Simulation summary

crystal	system	theory	remark	result
a-SiO₂ (4.1 OH/nm²)	HfCl4 adsorbed on a full inhibitor layer of benzoic acid (bound by PhCOOH + OH* → C7H5O2* + H2O; 3.4 per nm²), surface cell area 1.45 nm², p = 10 Pa	transition-state theory on optB88-vdW//r²SCAN+rVV10	not checked against measurements; one patch of a glass that a learned potential made; the slab has a lower form; with estimated vibrations	log10 of the equilibrium fractional coverage by the intact molecule, ignoring reactions (250 °C) -3.7
bare Co(0001)	reaction Ru(acac)3 → C15H20O6Ru* + H* (by C-H scission; Ru(acac)3 = tris(acetylacetonato)ruthenium), 1.47 nm² cell	r²SCAN+rVV10	this method missed its lab check on barriers; a higher saddle may lie on the way; crowded by its periodic images; the adsorbed molecule has a nearly broken bond	activation barrier (from the adsorbed state) 1.12 eV
bare Ir(111)	reaction MoO2Cl2 → MoO2Cl* + Cl* at a full inhibitor layer of (dimethylamino)trimethylsilane (bound by SiMe3(NMe2) → SiC5H14N* + ½ H2; 1.9 per nm²), less one molecule per cell,, 1.59 nm² cell, gas at 10 Pa	transition-state theory on r²SCAN+rVV10	not checked against measurements; with estimated vibrations	Arrhenius activation energy of the reaction from the adsorbed state (400 °C) 0.03 eV; log10 of the prefactor of the reaction from the adsorbed state in s⁻¹ (400 °C) 13.2; log10 of the rate constant of the reaction from the adsorbed state in s⁻¹ (400 °C) 13.0; log10 of the reverse rate constant in s⁻¹ (400 °C) 11.4; log10 of the forward rate per site in s⁻¹, ignoring the reverse reaction (400 °C) 4.2
clean (111) surface of copper	reaction [C4H9S]* + Ru(dmpd)2 → dmpd* + [C4H9S]Ru(dmpd) (Ru(dmpd)2 = bis(2,4-dimethylpentadienyl)ruthenium) at a full inhibitor layer of butanethiol (bound by BuSH → C4H9S* + ½ H2; 6.1 per nm²), less one molecule per cell,, surface cell area 1.48 nm², p = 10 Pa	transition-state theory on rev-vdW-DF2//r²SCAN+rVV10	not checked against measurements; an inhibitor lifts off the surface, over an unknown barrier; from a constrained structure, not a true saddle; the final products' energy is unknown; with estimated vibrations	log10 of the net rate per site in s⁻¹, ignoring competing reactions (150 °C) -52.2; log10 of the net rate per site in s⁻¹, ignoring competing reactions (250 °C) -42.4; log10 of the net rate per site in s⁻¹, ignoring competing reactions (350 °C) -35.7
clean (110) surface of tungsten	reaction MoOCl4 → MoOCl3* + Cl* at a full inhibitor layer of aniline (bound by aniline → C6H6N* + ½ H2; 2.7 per nm²), surface cell area 1.48 nm², p = 10 Pa	transition-state theory on rev-vdW-DF2//r²SCAN+rVV10	not checked against measurements; with estimated vibrations	log10 of the net rate per site in s⁻¹, ignoring competing reactions (250 °C) -12.5; log10 of the net rate per site in s⁻¹, ignoring competing reactions (400 °C) -6.8; log10 of the net rate per site in s⁻¹, ignoring competing reactions (550 °C) -3.1
hydroxylated m-HfO₂(1̄11) (2.3 terminal OH/nm², 2.3 bridging OH/nm²)	reaction O-H* + RuO4 → O-RuO3(OH)*, surface cell area 1.31 nm², p = 10 Pa	transition-state theory on ωB97M-V//r²SCAN+rVV10	r2SCAN+rVV10 missed its lab check on sticking probabilities; a lower path may exist; its electronic state is in doubt; other bonds change too; the reference surface relaxed to a lower form; the surface rearranged as it relaxed	log10 of the reverse rate constant in s⁻¹ (250 °C) 6.0
amorphous Al2O3 with 7.2 F per nm²	reaction RuCp2 → Ru(C5H5)* + C5H5* (RuCp2 = bis(cyclopentadienyl)ruthenium), 1.11 nm² cell	rev-vdW-DF2//r²SCAN+rVV10	not checked against measurements; a structure isn't fully relaxed; one patch of a glass that a learned potential made; the slab has a lower form	reaction energy (from the separated reactants to the adsorbed products) 2.05 eV
wurtzite CoO(0001) with 5.7 bridging OH per nm² (a model of cobalt's native oxide)	Hf(NO3)4 adsorbed, 1.40 nm² cell	r²SCAN+rVV10	includes a rearrangement of the surface; the adsorbed molecule has a nearly broken bond	shortest distance from the molecule's Hf to the surface's O 1.87 Å; shortest distance from the molecule's O to the surface's Co 2.04 Å; shortest distance from the molecule's O to the surface's H 2.18 Å; elongation of the molecule's most stretched Hf-O bond on adsorption 48 %; net Bader charge of the adsorbed molecule -0.53 e
amorphous MoO3 with 4.1 OH per nm² (a model of molybdenum's native oxide)	reaction MoCl5 → MoCl4* + Cl* at a full inhibitor layer of bis(dimethylamino)dimethylsilane (bound by SiMe2(NMe2)2 + H* → SiC4H12N* + C2H7N; 2.0 per nm²), 1.46 nm² cell	optB88-vdW//r²SCAN+rVV10	not checked against measurements; an unconfirmed saddle; one patch of a glass that a learned potential made	transition-state energy (relative to the separated reactants) -0.94 eV; shift of the transition-state energy by the inhibitor (inhibited less uninhibited surface, each at its best site) -0.07 eV
bare TiN(100)	bis(ethylcyclopentadienyl)ruthenium adsorbed on a full inhibitor layer of ethanethiol (bound by EtSH → C2H5S* + ½ H2; 5.0 per nm²), 1.78 nm² cell	r²SCAN+rVV10	not checked against measurements	molecular adsorption energy (negative if bound) -0.65 eV
β-Si3N4(0001) with 6.0 OH and 6.0 NH per nm², carrying the product of O-H* + Ru(EtCp)(NC4H4) → O-Ru(EtCp)* + pyrrole	reaction Ru(EtCp)* + H2 → RuH* + EtCpH, A = 1.50 nm² per cell	HSE06-D3(BJ)//r²SCAN+rVV10	not checked against measurements; other bonds change too; the slab has a lower form	reaction energy (from the separated reactants to the adsorbed products) -0.64 eV; reaction energy (from the separated reactants to the separated products) 2.20 eV; desorption energy of the gaseous product 2.83 eV
clean (0001) surface of ruthenium	reaction C8H20NSi* → CH2* + C7H18NSi* at a full inhibitor layer of (tert-butyl)(dimethylamino)dimethylsilane (bound by SiMe2(tBu)(NMe2) → SiC8H20N* + ½ H2; 1.9 per nm²), A = 1.57 nm² per cell	transition-state theory on rev-vdW-DF2//r²SCAN+rVV10	r2SCAN+rVV10 missed its lab check on layers' densities and losses; faster ways of decomposing weren't searched; other bonds change too; the product can fall back, so it assumes a further step that takes 1 s; the products may lie far above their lowest places; with estimated vibrations	log10 of the net rate per site in s⁻¹, ignoring competing reactions (150 °C) -3.1; log10 of the net rate per site in s⁻¹, ignoring competing reactions (250 °C) -2.6; log10 of the net rate per site in s⁻¹, ignoring competing reactions (350 °C) -2.3; log10 of the net rate per site in s⁻¹, ignoring competing reactions (450 °C) -2.0
clean (110) surface of molybdenum	H2 adsorbed on a full inhibitor layer of trimethoxy(propyl)silane (bound by Si(nPr)(OMe)3 → SiC5H13O2* + CH2O* + ½ H2; 2.0 per nm²), A = 1.54 nm² per cell	transition-state theory on rev-vdW-DF2//r²SCAN+rVV10	r2SCAN+rVV10 missed its lab check on layers' densities and losses	log10 of the rate constant of molecular desorption in s⁻¹ (150 °C) 11.8; log10 of the rate constant of molecular desorption in s⁻¹ (250 °C) 11.7; log10 of the rate constant of molecular desorption in s⁻¹ (350 °C) 11.6; log10 of the rate constant of molecular desorption in s⁻¹ (450 °C) 11.5
bare TaN(100) (cubic, distorted)	dicarbonyl(cyclopentadienyl)(ethyl)ruthenium adsorbed, surface cell area 1.54 nm², p = 10 Pa	transition-state theory on r²SCAN+rVV10	not checked against measurements; a structure isn't fully relaxed; the ideal slab's distortion is peculiar to this cell	log10 of the equilibrium fractional coverage by the intact molecule, ignoring reactions (250 °C) 0.0
2×1-reconstructed Si(100) with both atoms of each dimer terminated by one H apiece	reaction Si-H* + MoOCl4 → Si-Cl* + MoHOCl3, surface cell area 1.18 nm², p = 10 Pa	transition-state theory on optB88-vdW//r²SCAN+rVV10	r2SCAN+rVV10 missed its lab check on sticking probabilities; an electron probably moves on adsorption	log10 of the net rate per site in s⁻¹, ignoring competing reactions (150 °C) -0.7; log10 of the net rate per site in s⁻¹, ignoring competing reactions (250 °C) -0.7; log10 of the net rate per site in s⁻¹, ignoring competing reactions (350 °C) -0.6; log10 of the net rate per site in s⁻¹, ignoring competing reactions (450 °C) -0.6
amorphous WO3 with 4.1 OH per nm² (a model of tungsten's native oxide), carrying the product of O-H* + Ru(dmbd)(CO)3 → O-Ru(CO)3(dmbd·H)*	reaction Ru(CO)3(dmbd·H)* + H2 → Ru(CO)2(dmbd·H)(H2)* + CO, 1.46 nm² cell, gas at 10 Pa	transition-state theory on ωB97M-V//r²SCAN+rVV10	not checked against measurements; one patch of a glass that a learned potential made; the ligand could probably leave far faster unaided; the saddle may be that of another motion; with estimated vibrations	Arrhenius activation energy of the reaction from the adsorbed state (250 °C) 1.25 eV; log10 of the rate constant of the reaction from the adsorbed state in s⁻¹ (250 °C) 2.4; log10 of the reverse rate constant in s⁻¹ (250 °C) 7.8; log10 of the reaction probability per collision (250 °C) -10.5